{"formula": "reaction Ir(C2H4)2(Cp)* + O* → Ir(cyclo[CCHCHCHCH])(C2H4)2* + OH* on Ir(100)", "xc": "optB88-vdW//rev-vdW-DF2", "remark": "the same calculation in rev-vdW-DF2 missed its lab check; a lower minimum lies just before the saddle; DFT didn't follow the whole path", "energy barrier measured from the isolated adsorbed reactants [eV]": 0.23}